DFT results

Task: estimate the r2SCAN result for LaMgNi10 (Pmmm).
Answer: Js 0.34 T and P(EF) -59 %

Task: estimate the r2SCAN result for IrSc₃Y₃Ge₂ (Amm2) (remark: metallic, and in good metals electrons carry most of the heat).
Answer: ratio of bulk to shear moduli (K/G) 1.68, longitudinal elastic wave velocity (vl) 5.04 km/s, vt 2.91 km/s, average sound speed v_avg 3.23 km/s, θ_Debye 338 K and minimum lattice thermal conductivity κ_min 0.75 W/(m K)

Task: estimate the r2SCAN+rVV10 result for Tl₂Rb₃S₄ (C2/c).
Answer: normalized first moment of the occupied S 3p projected density of states about EF -2.69 eV

Q: What does r2SCAN+rVV10 give for CsBiCuBr6 (P1)?
A: The Cu magnetic moment is 0.48 μ_B.

Q: What does r2SCAN give for CaSr₉Si₆ (I4/m)?
A: The absorption cross section per particle volume (C_abs/V) for a small sphere immersed in water, 400 to 700 nm is 14 μm²/μm³ and the absorption cross section per particle volume (C_abs/V) for a small sphere immersed in water, 700 to 1350 nm is 3.7 μm²/μm³.

Q: What does r2SCAN give for OsScB₂ (Pnma)?
A: The atomic volume is 11.3 Å^3/atom.

Q: What does r2SCAN give for Al₉Au₂Y₃ (Immm)?
A: The absorption cross section per particle volume (C_abs/V) for a small sphere immersed in water, 400 to 700 nm is 11 μm²/μm³ and the absorption cross section per particle volume (C_abs/V) for a small sphere immersed in water, 700 to 1350 nm is 3.9 μm²/μm³.

Task: estimate the r2SCAN shifted to the HSE06 gap result for AuBiOS (P2₁).
Answer: refractive index n for 589 nm light polarised at 38° to the c axis 3.08, refractive index at 589 nm for light polarized along b 3.17 and n (λ = 589 nm, E at 30° to a) 3.24

Q: What does r2SCAN give for Ca3B2S6 (C2/c)?
A: The dE_g/dP is -33.8 meV/GPa, the calculated derivative of the band gap with respect to ln V is 1.51 eV, the calculated rate of change of the minimum vertical gap with the natural logarithm of volume is 1.64 eV and the bulk modulus of elasticity is 44.6 GPa.

Q: What does r2SCAN give for Ir₃Ni₂Co₃ (C2/m)?
A: The Ni magnetic moment is 0.87 μ_B.

Task: estimate the r2SCAN result for Sr2NiZn3 (Pmm2).
Answer: DOS(EF) 0.56 per eV per atom

Q: What does r2SCAN give for GaCsH₂ (Pnma)?
A: The formation energy from the elements is -0.33 eV per atom.